Simulation summary

1. LuHfPbC (No. 186): r²SCAN lowest principal value of ρ_e-ph at 300 K from the r2SCAN functional 11.25 μΩ cm, resistivity anisotropy ρ_max/ρ_min (r2SCAN) 12.95, phonon-limited resistivity at 77 K from the Ziman formula (r2SCAN) 2.61 μΩ cm, temperature coefficient of the phonon-limited resistivity at 300 K in r2SCAN 0.386 % per K, r2SCAN Drude scattering time τ at 300 K 19.5 fs, intraband plasma energy at the r2SCAN level 3.93 eV